Simulation summary

formula & system & theory & remark & result \\
\hline
a-In-Zn-O (cation ratio In:Zn = 1:3) & Zn atom (bonded to 4 O; to 5 O without the defect; 2.75 Å from the defect) at an O vacancy holding one H (charge -1; as H on metal; the missing O was bonded to 1 In and 3 Zn; nearest metals In at 1.4 Å, Zn at 1.8 Å, Zn at 2.1 Å, Zn at 2.7 Å and Zn at 3.3 Å) & LAK on r2SCAN geometries & such values missed their lab check; a learned potential made the glass; it may ionize in a larger cell; metals trap two of the electrons, and in HSE06 such forms are almost never as stable as charge +1; the sign means little, as η is near 1 & quadrupole coupling C_Q of ⁶⁷Zn -21.1 MHz \\
reactant complex of the gas-phase protolysis Ir(acac)(cod) + HCl → Ir(cod)Cl + Hacac & singlet; Hacac: acetylacetone (enol), acac: acetylacetonate, cod: 1,5-cyclooctadiene & PBE0-D3(BJ)//ωB97X-D3(BJ) & not checked against measurements & enthalpy at 298 K relative to the separated reactants -40.7 kJ/mol \\
low quartz (silicon(IV) oxide) & complex of Sn substituting for Si and F substituting for O (Sn$_\text{Si}$–F$_\text{O}$), charge 0, spin 1/2, about C1 symmetry, nucleus: Sn with 3 O at 1.93 to 1.97 Å, part of the defect and with the most spin & hybrid DFT (HSE06) & the isotropic part lacks core polarization & isotropic ¹¹⁹Sn hyperfine coupling a -15493 MHz; axial ¹¹⁹Sn hyperfine coupling b (A∥ = a + 2b) -300 MHz \\
zinc-blende carborundum & Si self-interstitial (Si$_\text{i}$), 3C polytype, charge +1, spin 1/2, about Cs symmetry, nucleus: Si with 3 C at 1.77 to 1.98 Å and 4 Si at 2.14 to 2.39 Å, part of the defect, 2.14 Å from the atom with the most spin & r2SCAN on HSE06 geometries & this charge is never the stable one; the state is in doubt & net spin on the atom (in its Voronoi cell) 0.023 electrons \\
acidic B–O hydrolysis by H$_3$O⁺(aq) in borosilicate glass modeled as the B(OH)F–OSi(OH)$_3$ cluster & 3 additional explicit waters, etchant concentration 1 mol/L, associative mechanism, alternative to the lowest-energy path located & r2SCAN-D4/SMD//B3LYP-D4 & this method missed its lab check; probably too high, as the hydronium must stay beside the bond & Gibbs energy barrier at 25 °C (largest rise from the reactants or any minimum reached first) 56.7 kJ/mol \\
GaN (wurtzite), Zn content 25% and Zr content 25% of cation sites & fully relaxed Ga$_{24}$Zn$_{12}$Zr$_{12}$N$_{48}$ supercell, one special quasi-random structure & DFT (r2SCAN) & not checked against measurements & lattice constant a 3.325 Å; lattice constant c 5.217 Å \\
Al bearing 3 CH$_3$CH(CH$_2$)CH$_3$ ligands, adsorbed on the mixed Al–Co-terminated (110) facet of CoAl & - & detailed balance with unit sticking on r2SCAN+rVV10//rev-vdW-DF2 & the same calculation in rev-vdW-DF2 missed its lab check on binding energies; some starts fell apart, so it may be short-lived; the slab's lower magnetic state isn't used & log10 of the desorption rate constant in s⁻¹ (200 °C) -3.8; log10 of the desorption rate constant in s⁻¹ (300 °C) 0.2; log10 of the desorption rate constant in s⁻¹ (400 °C) 3.0 \\
the product complex of the gas-phase ligand exchange Ni(acac)2 + AlCl3 → Ni(acac)Cl + Al(acac)Cl2 & triplet; acac: acetylacetonate & PW6B95-D3(BJ)//ωB97X-D3(BJ) & not checked against measurements; a ground state's spin is unsure & enthalpy at 298 K relative to the separated reactants -197.4 kJ/mol \\
gaseous tris(dimethylamido)aluminium dimer ([Al(NMe2)3]2) & N atom (bonded to 2 C and Al; one of 4 alike), molecule in vacuo & r2SCAN on r2SCAN+rVV10 geometries & - & Bader charge of N (ground state) -1.50 e; Bader charge of N (with the core hole, counting its charge) -1.29 e; range of the initial-state N 1s shifts over the like atoms (highest less lowest) 0.17 eV \\
vacuum-separated ZrO$_2$ (111) slab containing 2 cation planes and constructed from the non-centrosymmetric orthorhombic structure (space group Pca2_1) & polar axis [001], H$_2$O-covered surfaces (4 H$_2$O/46 Å² each) & PBEsol on r2SCAN+rVV10 geometries & not checked against measurements; some molecules are loosely bound and turn easily; sensitive to the arrangement of H & vacuum level at the polarization's positive face minus that at its negative face -0.22 eV \\
MoCl$_4$ + SiCl$_3$ → MoCl$_3$ + SiCl$_4$ reaction with all species adsorbed on Si-terminated Mo$_3$Si(110) & - & harmonic transition-state theory on rev-vdW-DF2 & this method missed its lab check on barriers; further bonds break past the saddle & log10 of the forward rate constant in s⁻¹ (200 °C, per site at unit coverages) 0.9; log10 of the forward rate constant in s⁻¹ (300 °C, per site at unit coverages) 3.0; log10 of the forward rate constant in s⁻¹ (400 °C, per site at unit coverages) 4.5; log10 of the backward rate constant in s⁻¹ (300 °C, per site at unit coverages) 8.8 \\
homogeneous gas-phase protolytic reaction between SiHCl$_3$ and HN(CH$_3$)$_2$ producing SiCl$_3$N(CH$_3$)$_2$ and H$_2$ & - & ωB97M-V//ωB97X-D3(BJ) & - & Eckart tunneling factor at the highest transition state (100 °C) 6.6; Eckart tunneling factor at the highest transition state (200 °C) 2.8; Eckart tunneling factor at the highest transition state (300 °C) 1.9; Eckart tunneling factor at the highest transition state (400 °C) 1.6 \\